DFT results

compound & symmetry & system & theory & remark & lowest optical-branch frequency at the BZ center (negative for an imaginary mode) [1/cm] \\
\hline
monoclinic Ga$_2$Cu$_2$S$_3$Se & C2 & - & PET-OMAD-S+D3(BJ) (machine-learned potential) & - & 64.02 \\
hexagonal-diamond germanium & - & - & LDA & - & 50.85 \\
cubic CsO4Cl & F-43m & +2.4% biaxial strain in the (001) plane, other dimensions held & PBE & doubtful & -30.38 \\
trigonal Pb$_2$Pt & P-3m1 & - & PBE+D3(BJ) & - & 69.94 \\